First-principles data

Within r2SCAN on r2SCAN+rVV10 geometries, an unsupported 6-cation-layer (001) slab cleaved from ferroelectric o-ZrO$_{2}$ (Pca21) (c as the polar axis, each termination takes up 1 HCl per cell of area 27 Å², terminations named for their as-cleaved polarity) (remark: not checked against measurements; the film left that phase as it relaxed, and what it became depends on the search) is found to have a surface excess energy per unit area relative to the parent crystal and gaseous HCl at 0 K, averaged over both sides of 0.285 J m-2 and a total energy referenced to the bulk monoclinic (P21/c) crystal and isolated HCl molecules at T = 0 K of 129.2 meV per cation.
an unsupported 8-cation-layer (011) slab cleaved from ferroelectric o-Hf$_{0.5}$Zr$_{0.5}$O$_{2}$ (Pca21) (clean slab, biaxial strain of -3%, polar axis along c, alternating Hf/Zr layers) was studied in one-shot HSE06 on r2SCAN+rVV10 orbitals and geometries (remark: not checked against measurements; includes the effect of the field from its faces' net charge; it may have no barrier to the lower form; only metastable), where its (E$_{slab}$ − N·E$_{bulk}$)/(2A), with E$_{bulk}$ at the same strain as the slab equals 1.955 J m-2 and its energy above the unstrained bulk P21/c phase equals 679.0 meV per cation.